LaYTe2F2 (P2/m) by r²SCAN (remark: doubtful: the cell and its end members may not have kept one structure) -> energy of mixing from LaTeF and YTeF in the R-3m structure 13.10 meV/atom